Simulation summary

Q: What does r²SCAN give for CeEuV2O8 (space group I-4m2, #119)?
A: The states at the Fermi level per eV per atom of its element (Ce 5d) is 0.026, the states at the Fermi level per eV per atom of its element (Ce 4f) is 4.63, the states at the Fermi level per eV per atom of its element (Eu 5d) is 0.020, the states at the Fermi level per eV per atom of its element (Eu 4f) is 5.42, the states at the Fermi level per eV per atom of its element (V 3d) is 0.098 and the states at the Fermi level per eV per atom of its element (O 2p) is 0.035.

Q: What does r²SCAN give for TiCoPd (space group C2/m, #12)?
A: The states at the Fermi level per eV per atom of its element (Ti 3d) is 0.92, the states at the Fermi level per eV per atom of its element (Co 3d) is 0.44 and the states at the Fermi level per eV per atom of its element (Pd 4d) is 0.22.

Task: estimate the r²SCAN result for NiTa4S8 (space group P63/mmc, #194).
Answer: states at the Fermi level per eV per atom of its element (Ni 3d) 0.26, states at the Fermi level per eV per atom of its element (Ta 5d) 0.58 and states at the Fermi level per eV per atom of its element (S 3p) 0.090

Q: What does r²SCAN give for LaPdAg4 (space group F-43m, #216)?
A: The states at the Fermi level per eV per atom of its element (La 5d) is 1.84, the states at the Fermi level per eV per atom of its element (La 4f) is 0.11, the states at the Fermi level per eV per atom of its element (Pd 4d) is 0.13 and the states at the Fermi level per eV per atom of its element (Ag 4d) is 0.085.

Task: estimate the r²SCAN result for LaSc5Ir4 (space group P4/mmm).
Answer: states at the Fermi level per eV per atom of its element (La 5d) 0.93, states at the Fermi level per eV per atom of its element (La 4f) 0.12, states at the Fermi level per eV per atom of its element (Sc 3d) 0.19 and states at the Fermi level per eV per atom of its element (Ir 5d) 0.16

Q: What does r²SCAN give for Ti3CuC (space group Pm-3m, #221)?
A: The states at the Fermi level per eV per atom of its element (Ti 3d) is 0.62, the states at the Fermi level per eV per atom of its element (Cu 3d) is 0.20 and the states at the Fermi level per eV per atom of its element (C 2p) is 0.046.

Q: What does r²SCAN give for Y5Ru2Bi (space group I4/mcm, #140)?
A: The states at the Fermi level per eV per atom of its element (Y 4d) is 0.85, the states at the Fermi level per eV per atom of its element (Ru 4d) is 0.58, the states at the Fermi level per eV per atom of its element (Bi 6s) is 0.015 and the states at the Fermi level per eV per atom of its element (Bi 6p) is 0.26.

Q: What does r²SCAN give for Y2Pt2Zn15 (space group R-3m, #166)?
A: The states at the Fermi level per eV per atom of its element (Y 4d) is 1.12, the states at the Fermi level per eV per atom of its element (Pt 5d) is 0.27 and the states at the Fermi level per eV per atom of its element (Zn 3d) is 0.010.